Computed values

Ba3Er2Cu2PtO10 in C2/m | r²SCAN+U | number of electrons in occupied 5p states per Ba atom 5.9 | DOS-weighted average of E − E_VBM over occupied Ba 5p states -11.22 eV | number of electrons in occupied 5d states per Er atom 1.3 | DOS-weighted average of E − E_VBM over occupied Er 5d states -2.87 eV | number of electrons in occupied 3d states per Cu atom 9.3 | DOS-weighted average of E − E_VBM over occupied Cu 3d states -3.84 eV
CdCsLaTe3 in #63 | r²SCAN+rVV10 | energy separation between the two highest valence bands 0.00 eV